hybrid DFT (HSE06) predicts that the complex formed by a substitutional lithium impurity at the zinc site and a substitutional lithium impurity at the zinc site in IGZO (P2/m) (Ga and Zn ordered in rows, charge -1, spin 1/2, about Cs symmetry, nucleus: O with 1 Ga at 1.89 Å and 2 Li at 2.01 Å, with the most spin) has an atomic p spin population ρ$_{p}$ (PAW sphere) of 0.694 electrons.
hybrid DFT (HSE06) predicts that Mg on Al's site next to Zn on Al's site in alpha-Al2O3 (R-3c) (charge +1, spin 3/2, about C1 symmetry, nucleus: O with 3 Al at 1.88 to 1.99 Å and 1 Zn at 2.07 Å, 4.72 Å from the atom with the most spin) has an atomic p spin population ρ$_{p}$ (PAW sphere) of 0.224 electrons.
hybrid DFT (HSE06) predicts that Ru on Zr's site in monoclinic ZrO2 (P21/c) (charge +1, spin 3/2, about C1 symmetry, nucleus: O with 1 Ru at 2.04 Å and 3 Zr at 2.21 to 2.51 Å, 2.04 Å from the atom with the most spin) has an atomic p spin population ρ$_{p}$ (PAW sphere) of 0.071 electrons.
hybrid DFT (HSE06) predicts that the complex formed by a substitutional boron impurity at the silicon site and lithium in an interstitial position in low quartz (silicon dioxide) (charge +1, spin 1/2, about C1 symmetry, nucleus: O with 2 Si at 1.60 to 1.62 Å, 2.61 Å from the atom with the most spin) has an atomic p spin population ρ$_{p}$ (PAW sphere) of 0.016 electrons.
hybrid DFT (HSE06) predicts that the complex formed by a substitutional boron impurity at the aluminum site and a substitutional magnesium impurity at the aluminum site in wurtzite aluminum nitride (P6$_{3}$mc) (charge +1, spin 1, about Cs symmetry, nucleus: N with 3 Al at 1.89 to 1.92 Å, with the most spin) has an atomic p spin population ρ$_{p}$ (PAW sphere) of 0.514 electrons.
hybrid DFT (HSE06) predicts that the complex formed by a substitutional carbon impurity at the oxygen site and a substitutional carbon impurity at the oxygen site in o-hafnium dioxide (Pca2$_{1}$) (charge +1, spin 1/2, on the O site with 4 Hf at a mean 2.18 Å and the O site with 4 Hf at a mean 2.18 Å, about C1 symmetry, nucleus: O with 3 Hf at 2.05 to 2.12 Å, 2.7 Å from the atom with the most spin) (remark: the electron may be partly the host's own) has an atomic p spin population ρ$_{p}$ (PAW sphere) of 0.016 electrons.
hybrid DFT (HSE06) gives a substitutional sulfur impurity at the oxygen site in α-quartz germanium oxide (P3$_{1}$21) (charge +1, spin 1/2, about C1 symmetry, nucleus: O with 2 Ge at 1.74 to 1.75 Å, 3.39 Å from the atom with the most spin) (remark: a lower, rearranged state exists) an atomic p spin population ρ$_{p}$ (PAW sphere) of 0.008 electrons.
hybrid DFT (HSE06) predicts that the complex formed by a substitutional fluorine impurity at the oxygen site and a vacant magnesium site in magnesia (Fm$\bar{3}$m) (charge +2, spin 3/2, about C2v symmetry, nucleus: O with 6 Mg at 2.08 to 2.14 Å, 5.12 Å from the atom with the most spin, mean of 2 alike) (remark: HSE06, which gave the structure, may spread the hole too far) has an atomic p spin population ρ$_{p}$ (PAW sphere) of 0.026 electrons.